First-principles data

cubic Ta₃Al₂C(110) with a monoclinic niobium ditelluride (201̄) overlayer was studied in r²SCAN+rVV10, where its ideal work of separation (W_sep) equals 1.17 J m-2, its smallest cross-interface atomic separation equals 2.59 angstrom and its Φ(NbTe₂) − Φ(Ta₃Al₂C) equals 0.63 eV.